At the MACE-MPA-0 (machine-learned potential) level, Ta4Ru2N3 (C2/m) shows an average volume per atom of 12.7 Å3/atom.

According to DFT-PBE, MnLi3 (P4/mmm) has an average volume per atom of 16.7 Å3/atom.

According to PET-OMAD-S (machine-learned potential), NaBSe2 (P3m1) has an average volume per atom of 20.6 Å3/atom.

At the DFT-PBEsol level, B27 TiSi shows an average volume per atom of 14.5 Å3/atom.

At the SevenNet-l3i5+D3(BJ) (machine-learned potential) level, YSc₂In₂N₅ (R3m, no. 160) (uniaxially strained by +1.5% along [1-100]) shows an average volume per atom of 12.6 Å3/atom.

At the PET-OMat-S+D3(BJ) (machine-learned potential) level, Ga5AlSb6 (Cm) shows an average volume per atom of 28.8 Å3/atom.

At the EAM (force field) level, Ni₂AuAg (Pmm2, no. 25) (uniaxially strained by -2% along [100]) shows an average volume per atom of 14.3 Å3/atom.

According to r2SCAN+rVV10, La₂FeAlO₆ (Fm-3m, no. 225) (P = 7.5 GPa) has an average volume per atom of 11.0 Å3/atom.

At the DFT-PBE level, BaCdPF (P4/nmm, no. 129) (under biaxial strain of +4.5% in the (001) plane) shows an average volume per atom of 24.0 Å3/atom.

According to DFT-PBE, ordered CuTe₀.₅Se₀.₅ (P-6m2, no. 187) (under biaxial strain of -1% in the (0001) plane) has an average volume per atom of 18.9 Å3/atom.

According to PET-OMAD-S (machine-learned potential), ordered Sc₀.₅Ga₀.₅N (Imma, no. 74) has an average volume per atom of 10.4 Å3/atom.

According to DFT-PBEsol, ordered Ca₀.₅Sr₀.₅O₂ (C2/m, no. 12) has an average volume per atom of 13.4 Å3/atom.

According to DFT-PBE, VWSi₄ (C2/m, no. 12) (under biaxial strain of +3% in the (001) plane) has an average volume per atom of 13.8 Å3/atom.

According to DFT-PBEsol, TiV₃Co₄Si₄ (Pm, no. 6) (uniaxially strained by -1.6% along [100]) has an average volume per atom of 11.8 Å3/atom.

According to rev-vdW-DF2, PtSnV₂Se₈ (P3m1, no. 156) (under biaxial strain of +2% in the (0001) plane) has an average volume per atom of 22.5 Å3/atom.

At the PET-OMat-S (machine-learned potential) level, Mg3Ni3As4 (P-43m) shows an average volume per atom of 18.7 Å3/atom.